1. pristine W(110), reaction MoCl5 → MoCl4* + Cl* at a full inhibitor layer of C6H6 (bound by C6H6 → C6H5* + ½ H2; 2.7 per nm²), 1.48 nm² supercell, gas pressure 10 Pa: transition-state theory on optB88-vdW//r2SCAN+rVV10 (remark: not checked against measurements; each molecule is taken to wait as the bound ion; from a constrained structure, not a true saddle; the inhibitors move aside, over an unknown barrier; the rate leaves out the wait in a deeper state, so may be far too fast; the top may be a constrained point on the way into the layer; with estimated vibrations) log10 of the reverse rate constant in s⁻¹ (400 °C) -1.6